{"compound": "WMoO6", "space_group": "P21/m", "system": "+1.5% biaxial strain in the (001) plane, other dimensions held", "method": "DFT-LDA", "calculated energy gap [eV]": 1.17}